When an Au dopant on a Pd site (Au_Pd) in tetragonal Bi2Pd4Sr [I4/mcm, tetragonal] (doped with 6.25% gold) is calculated with hybrid DFT (HSE06), the D(E) averaged from about 0.4 eV below to about 0.4 eV above EF is 0.410 states/eV per atom.

When a neutral Co vacancy (V_Co) in orthorhombic CaCoGa4 [Pmma, orthorhombic] (supercell of 24 atoms) is calculated with hybrid DFT (HSE06), the D(E) averaged from about 0.4 eV below to about 0.4 eV above EF is 0.223 states/eV per atom.

We ran HSEsol on a Se dopant on a N site (Se_N) in MAX-phase InNZr2 (1 of 8 replaced) and found that its D(E) averaged from about 0.4 eV below to about 0.4 eV above EF is 0.340 states/eV per atom.

We ran DFT (r2SCAN) on a neutral Ir vacancy (V_Ir) (site 1 of 2) in tetragonal Ir6TaZr [P4/mmm, tetragonal] (supercell of 32 atoms) and found that its D(E) averaged from about 0.4 eV below to about 0.4 eV above EF is 0.606 states/eV per atom.

When Rh substituting for Co in NbCoB2 [Pnma] (1 in 8) is calculated with hybrid DFT (HSE06), the D(E) averaged from about 0.4 eV below to about 0.4 eV above EF is 0.308 states/eV per atom.

We ran optB88-vdW on a neutral W antisite on the Mo site (W_Mo) (next to 12 Al) in orthorhombic Al10Cu2Mo3W [Cmmm, orthorhombic] (supercell of 32 atoms) and found that its D(E) averaged from about 0.4 eV below to about 0.4 eV above EF is 0.185 states/eV per atom.

When a Pd dopant on a Ni site (Pd_Ni) in tetragonal Nb2NiPt [P4/mmm, tetragonal] (1 of 8 replaced) is calculated with DFT-PBEsol, the D(E) averaged from about 0.4 eV below to about 0.4 eV above EF is 0.719 states/eV per atom.

We ran DFT (r2SCAN) on a neutral W antisite on the Cr site (W_Cr) in cubic AlCr4W [F-43m, cubic] (supercell of 24 atoms) and found that its D(E) averaged from about 0.4 eV below to about 0.4 eV above EF is 0.585 states/eV per atom.

We ran r²SCAN+SOC on a Sb dopant on a C site (Sb_C) (site 1 of 3) in triclinic C3Cu2S3 [P-1, triclinic] (1 of 12 replaced) and found that its D(E) averaged from about 0.4 eV below to about 0.4 eV above EF is 0.268 states/eV per atom.

When Br at a substitutional site (Br_Se) in cubic Se (elemental selenium) [Pm-3m, cubic] (1 of 32 replaced) is calculated with hybrid DFT (HSE06), the D(E) averaged from about 0.4 eV below to about 0.4 eV above EF is 0.447 states/eV per atom.

When a Zr dopant on a Hf site (Zr_Hf) (next to 2 C and 4 N) in tetragonal CHf3N2 [P4/mmm, tetragonal] (1 of 24 replaced) is calculated with DFT-PBEsol, the D(E) averaged from about 0.4 eV below to about 0.4 eV above EF is 0.250 states/eV per atom.

When a neutral Ge antisite on the Al site (Ge_Al) in tetragonal Al4FeGe2Y2 [I4/mmm, tetragonal] (supercell of 36 atoms) is calculated with HISS, the D(E) averaged from about 0.4 eV below to about 0.4 eV above EF is 0.240 states/eV per atom.